DFT results

## triclinic Mg4FeO5 (P-1)
r2SCAN+U results
VB1–VB2 splitting in the spin channel of the VBM: 0.03 eV

## monoclinic CsKCoCl4 (P2_1/m)
r2SCAN+U+rVV10 results
VB1–VB2 splitting in the spin channel of the VBM: 0.00 eV

## rhombohedral FrSeF6 (R-3m)
DFT (r2SCAN) results
VB1–VB2 splitting in the spin channel of the VBM: 2.95 eV

## Cu2FeAlO4 (P-3m1)
r2SCAN+U results
VB1–VB2 splitting in the spin channel of the VBM: 0.00 eV

## monoclinic Ca2CoIrO6 (P2_1/c)
r2SCAN+U results
VB1–VB2 splitting in the spin channel of the VBM: 0.00 eV

## orthorhombic RbLiCuF6 (Imma)
DFT (r2SCAN) results
VB1–VB2 splitting in the spin channel of the VBM: 0.00 eV

## monoclinic CaCoTeO5 (C2/c)
r2SCAN+U results
VB1–VB2 splitting in the spin channel of the VBM: 0.00 eV

## C12H8CoN2O6 (C2/c)
r2SCAN+rVV10 results
VB1–VB2 splitting in the spin channel of the VBM: 0.00 eV

## monoclinic C8H9F8N4NiP (C2/c)
r2SCAN+rVV10 results
VB1–VB2 splitting in the spin channel of the VBM: 0.00 eV

## monoclinic KOsBr6 (C2/c)
r2SCAN+rVV10 results
VB1–VB2 splitting in the spin channel of the VBM: 0.00 eV

## BaCuCmS3 (Cmcm)
DFT (r2SCAN) results
VB1–VB2 splitting in the spin channel of the VBM: 0.01 eV

## rhombohedral Cu3Zn(OH)6Cl2 (R-3m)
DFT (r2SCAN) results
VB1–VB2 splitting in the spin channel of the VBM: 0.01 eV

## hexagonal Pu(BF4)3 (P6_3/m)
DFT (r2SCAN) results
VB1–VB2 splitting in the spin channel of the VBM: 0.00 eV

## CsCuPS4 (I4/mcm)
r2SCAN+rVV10 results
VB1–VB2 splitting in the spin channel of the VBM: 0.00 eV

## Ba2FeNbO6 (P63/mmc)
r2SCAN+U results
VB1–VB2 splitting in the spin channel of the VBM: 0.00 eV

## monoclinic CaAg(CO3)2 (C2/c)
DFT (r2SCAN) results
VB1–VB2 splitting in the spin channel of the VBM: 0.10 eV

## tetragonal BaMnAsF (P4/nmm)
DFT (r2SCAN) results
VB1–VB2 splitting in the spin channel of the VBM: 0.00 eV

## orthorhombic Yb2O2(CO3) (Cmcm)
DFT (r2SCAN) results
VB1–VB2 splitting in the spin channel of the VBM: 0.17 eV

## cubic Ba2MgRhO6 (Fm-3m)
DFT (r2SCAN) results
VB1–VB2 splitting in the spin channel of the VBM: 0.13 eV

## RbMnPS4 (I4/mcm)
r2SCAN+rVV10 results
VB1–VB2 splitting in the spin channel of the VBM: 0.00 eV

## monoclinic Li4NiFeO6 (C2)
r2SCAN+U results
VB1–VB2 splitting in the spin channel of the VBM: 0.46 eV

## monoclinic C8H12CuN6O8 (P2_1/c)
r2SCAN+rVV10 results
VB1–VB2 splitting in the spin channel of the VBM: 0.00 eV

## monoclinic CsZnMnCl5 (C2/c)
r2SCAN+U+rVV10 results
VB1–VB2 splitting in the spin channel of the VBM: 0.00 eV

## cubic manganese nitrate (Pa-3)
r2SCAN+U results
VB1–VB2 splitting in the spin channel of the VBM: 0.00 eV